When interstitial manganese within the layer of free-standing single-layer 2H-MoTe₂ is calculated with HSE06 hybrid DFT (remark: such sites, shapes and spins missed their lab check), the shortest Mn–Mo bond length, charge state +1 is 2.42 Å, the net atomic charge of Mn from Bader analysis, charge state +1 is 0.50 e, the total spin magnetisation (q = 0) is 3 Bohr magnetons, the shortest Mn–Mo bond length, charge state 0 is 2.39 Å, the net atomic charge of Mn from Bader analysis, charge state 0 is 0.48 e and the shortest Mn–Mo bond length, charge state -1 is 2.43 Å.